formula & system & method & remark & result \\
\hline
near-interface V_O, a-Al$_{2}$O$_{3}$ on bixbyite In$_{2}$O$_{3}$(001) & 1.9 Å into the amorphous Al2O3 from interface 2, at a site bonded to 3 Al, Fermi level at the VBM of bixbyite In2O3, against O2 molecules & hybrid DFT (HSE06) & one site in one model; not checked against measurements & formation energy of the +1 charge state 2.07 eV; formation energy of the 0 charge state 5.89 eV \\
CH$_{3}$C(C)CHC(CH$_{3}$)CHO adsorbed on the Ru(10$\bar{1}$1) surface & - & r²SCAN+rVV10//rev-vdW-DF2 & the same calculation in rev-vdW-DF2 missed its lab check & ΔE$_{f}$ (vs. CH$_{4}$(g), H$_{2}$O(g), H$_{2}$(g)) 4.89 eV \\
CHCHCHC adsorbed on Si/Ti-terminated C54-TiSi2(131) (axes a < b < c) & - & optB88-vdW//rev-vdW-DF2 & the same calculation in rev-vdW-DF2 missed its lab check & energy of formation from CH$_{4}$(g) and H$_{2}$(g) 3.51 eV \\
SiBrCl$_{2}$(ads) on hex. MoSi$_{2}$(10$\bar{1}$1) (Si-term.) & - & rev-vdW-DF2 & this method missed its lab check & formation energy w.r.t. HCl(g) + SiH$_{4}$(g) + HBr(g) + H$_{2}$(g) -3.09 eV \\
cyclo[C(CHC)CCCHCHCH] surface species on molybdenum (321) & - & optB88-vdW//rev-vdW-DF2 & the same calculation in rev-vdW-DF2 missed its lab check & energy of formation from CH$_{4}$(g) and H$_{2}$(g) 6.38 eV \\
SiH$_{2}$SiH$_{2}$(ads) on CoSi$_{2}$(110) with Co/Si termination & - & r²SCAN+rVV10//rev-vdW-DF2 & the same calculation in rev-vdW-DF2 missed its lab check & energy of formation from SiH$_{4}$(g) and H$_{2}$(g) -2.27 eV \\
V_N defect in the interface region of Si$_{3}$N$_{4}$ on Si(001) & depth 2.3 Å in a-Si$_{3}$N$_{4}$ from interface 2, site with 3 Si bonds, Fermi level at the Si valence-band maximum, referenced to N$_{2}$ molecules & DFT (r2SCAN) & one site in one model; probably a metastable form; not checked against measurements & formation energy of the 0 charge state 4.03 eV \\
AlClI adsorbed on Al-terminated γ-TiAl(110) & - & r²SCAN+rVV10//rev-vdW-DF2 & the same calculation in rev-vdW-DF2 missed its lab check; the slab's lower magnetic state isn't used & ΔE$_{f}$ [Al(s), HCl(g), HI(g), H$_{2}$(g) reference] -3.74 eV \\
HfHCl(ads) on HfN(100) with Hf/N termination & - & optB88-vdW//rev-vdW-DF2 & the same calculation in rev-vdW-DF2 missed its lab check & formation energy with respect to solid Hf and gas-phase HCl -2.39 eV \\
interstitial H2O (molecular or as 2 OH) in a-In-Ga-Zn-O with In:Ga:Zn = 1:3:2 & at a site beside a void where it rests at charge 0 as two hydroxyls, with O bonded to Ga at 1.91 Å, Zn at 2.05 Å, and O bonded to Zn at 2.03 Å, Zn at 2.06 Å, In at 2.17 Å, Fermi level at the conduction band minimum, against water vapour & hybrid DFT (HSE06) & a learned potential made the glass; not checked against measurements, and a related check on crystals missed; without dispersion; one site in one model; includes a lasting rearrangement of the glass & energy required to form the defect in charge state 0 -1.17 eV \\
F_i in a melt-quenched a-InGaZnO$_{4}$ model, dT/dt = -3 K/ps during the quench & site of a twofold-coordinated fluoride anion at charge -1, F–Zn distances of 2.06 and 2.08 Å, Fermi energy at the conduction band edge, with respect to ½F$_{2}$ & HSE06 (relaxed in HSE06) & a learned potential made the glass; not checked against measurements; one site in one model & energy required to form the defect in charge state -1 -2.87 eV \\
a vacancy of Ni in amorphous Ni50Zr50 & mean over sites & PBEsol on r²SCAN geometries & not checked against measurements; a learned potential made the glass; only 2 sites gave a value; sites were chosen for an easy hop of the host's atom & ΔE$_{f}$ relative to bulk nickel 1.52 eV \\
Si(CH$_{3}$)$_{2}$(ads) on Al-terminated CuAl$_{2}$(001), θ phase & - & rev-vdW-DF2 & this method missed its lab check & ΔE$_{f}$ (vs. CH$_{4}$(g), SiH$_{4}$(g), H$_{2}$(g)) 0.03 eV \\
BN(ads) on RhAl(110) with Al/Rh termination & - & rev-vdW-DF2 & this method missed its lab check & ΔE$_{f}$ (vs. BH$_{3}$(g), NH$_{3}$(g), H$_{2}$(g)) -0.61 eV \\
SiFCH$_{3}$ on the Si-terminated (10$\bar{1}$2) surface of NbSi$_{2}$ & - & RPBE//rev-vdW-DF2 & the same calculation in rev-vdW-DF2 missed its lab check & formation energy w.r.t. CH$_{4}$(g) + SiH$_{4}$(g) + HF(g) + H$_{2}$(g) -0.80 eV \\
F_O defect in a-In-Ga-Zn-O with a cation ratio of In:Ga:Zn = 3:2:1 & O site originally coordinated by Ga (1.97 Å) and three In (2.12, 2.19, 2.22 Å), E$_{F}$ at the CBM, referenced to ½F$_{2}$ and ½O$_{2}$ & DFT (r2SCAN) & a learned potential made the glass; not checked against measurements; one site in one model & energy required to form the defect in charge state +1 -1.29 eV \\
O vacancy in the near-interface region of a SiO$_{2}$/Si$_{3}$N$_{4}$ heterostructure & 2-coordinated site (all Si) in a-SiO$_{2}$, 5.2 Å away from interface 2, E$_{F}$ at the top of the a-Si$_{3}$N$_{4}$ valence band, μ set by molecular O$_{2}$ & hybrid DFT (HSE06) & one site in one model; not converged with the cell's size; not checked against measurements & formation energy of the +2 charge state 4.36 eV \\
substitutional chlorine impurity (Cl_O) in an amorphous oxide of In and Zn in the atomic ratio 2:1 & E$_{F}$ = E$_{C}$, relative to ½Cl$_{2}$ and ½O$_{2}$, O site with In neighbors at 2.10, 2.18, 2.26 and 2.26 Å in the pristine host & DD-PBE0 & a learned potential made the glass; not checked against measurements; one site in one model; the ion has left its site, so it's more like an interstitial near a neutral vacancy & energy required to form the defect in charge state -1 2.47 eV \\
CH$_{3}$CO adsorbed on the Ir(211) surface & - & r²SCAN+rVV10//rev-vdW-DF2 & the same calculation in rev-vdW-DF2 missed its lab check & ΔE$_{f}$ (vs. CH$_{4}$(g), H$_{2}$O(g), H$_{2}$(g)) 0.93 eV \\
substitutional nitrogen impurity (N_O) in an amorphous oxide of In and Ga in the atomic ratio 1:1 & O site, pre-defect bonds 1.90/1.92 Å to Ga and 2.24 Å to In, E$_{F}$ = E$_{C}$, vs. ½N$_{2}$ and ½O$_{2}$ & DD-PBE0 & a learned potential made the glass; not checked against measurements, and a related check on crystals missed; a single hole may be bound too weakly; one site in one model; may include the glass's own relaxation & energy required to form the defect in charge state 0 4.32 eV \\
SiCl$_{3}$(ads) on IrSi(011) (b < a < c setting) with outermost Si layer & - & RPBE//rev-vdW-DF2 & the same calculation in rev-vdW-DF2 missed its lab check; some starts fell apart, so it may be short-lived & ΔE$_{f}$ (vs. HCl(g), SiH$_{4}$(g), H$_{2}$(g)) -2.68 eV \\
cyclo[CCHCHCHCHCH] adsorbed on Mo/N-terminated β-Mo2N(001) & - & RPBE//rev-vdW-DF2 & the same calculation in rev-vdW-DF2 missed its lab check & energy of formation from CH$_{4}$(g) and H$_{2}$(g) 6.91 eV \\
SiF(ads) on Ti$_{5}$Si$_{3}$(0001) with Si/Ti termination & - & optB88-vdW//rev-vdW-DF2 & the same calculation in rev-vdW-DF2 missed its lab check; the program warned about an electronic state & ΔE$_{f}$ (vs. HF(g), SiH$_{4}$(g), H$_{2}$(g)) -1.79 eV \\
Al-terminated Al$_{3}$Ta(110) slab carrying adsorbed Al(N(CH$_{3}$)$_{2}$)(CH$_{3}$O) & - & r²SCAN+rVV10//rev-vdW-DF2 & the same calculation in rev-vdW-DF2 missed its lab check & formation energy E$_{f}$ with respect to solid aluminum and gaseous CH$_{4}$, NH$_{3}$, H$_{2}$O and H$_{2}$ 0.51 eV \\
an interstitial N2 molecule in amorphous In-Ga-Zn oxide (In:Ga:Zn = 1:2:1) & at a site beside a void where it rests at charge 0 as an N2 molecule, with N bonded to no metal, and N bonded to In at 2.50 Å, Fermi level at the conduction band minimum, against N2 gas & DD-PBE0 & a learned potential made the glass; not checked against measurements; without dispersion; one site in one model & energy required to form the defect in charge state 0 0.74 eV \\
PH on the Si-terminated (111) surface of NiSi$_{2}$ & - & RPBE//rev-vdW-DF2 & the same calculation in rev-vdW-DF2 missed its lab check & energy of formation from PH$_{3}$(g) and H$_{2}$(g) -0.25 eV \\
Ti(HBr)NBr$_{3}$(ads) on TiN(100) with N/Ti termination & - & rev-vdW-DF2 & this method missed its lab check & ΔE$_{f}$ [Ti(s), HBr(g), NH$_{3}$(g), H$_{2}$(g) reference] -6.99 eV \\
CHCHC on the (111) surface of rhodium precovered with 3.0 iodine atoms per nm² & slab area 1.01 × 10⁻¹⁴ cm² per cell & r²SCAN+rVV10//rev-vdW-DF2 & the same calculation in rev-vdW-DF2 missed its lab check on clean surfaces; the slab's lower magnetic state isn't used & energy of formation from CH$_{4}$(g) and H$_{2}$(g) 3.49 eV; shift in adsorption energy vs. the clean surface (positive if weaker) 0.17 eV \\
CH$_{2}$(ads) on RuAl(100) (Al-term., 7.4 CH$_{3}$/nm² preadsorbed) & slab area 1.07 × 10⁻¹⁴ cm² per cell & RPBE//rev-vdW-DF2 & the same calculation in rev-vdW-DF2 missed its lab check on clean surfaces & energy of formation from CH$_{4}$(g) and H$_{2}$(g) 2.51 eV; shift in adsorption energy vs. the clean surface (positive if weaker) 1.17 eV \\
Sc(cyclo[CCHCHCHCH])CpCl adsorbed on Al/Sc-terminated Al3Sc(111) & - & optB88-vdW//rev-vdW-DF2 & the same calculation in rev-vdW-DF2 missed its lab check & ΔE$_{f}$ [Sc(s), CH$_{4}$(g), HCl(g), H$_{2}$(g) reference] 5.56 eV \\
SiN(ads) on PtSi(011) (b < a < c setting) with outermost Si layer & - & r²SCAN+rVV10//rev-vdW-DF2 & the same calculation in rev-vdW-DF2 missed its lab check & ΔE$_{f}$ (vs. NH$_{3}$(g), SiH$_{4}$(g), H$_{2}$(g)) 0.64 eV \\
interstitial N$_{2}$ in amorphous In-Zn-O (In:Zn = 1:2) & void-edge site that at charge 0 holds an end-on N$_{2}$ molecule, distal N not bonded to a metal, proximal N 2.45 Å from In, Fermi energy at the conduction band bottom, N$_{2}$ gas as reference & hybrid DFT (HSE06) & a learned potential made the glass; not checked against measurements; without dispersion; one site in one model & energy required to form the defect in charge state 0 1.61 eV \\